Simulation summary

- Sr4V3O10 (space group I4/mmm), (101) surface, ending in VO over O and Sr: r²SCAN work function 2.4 eV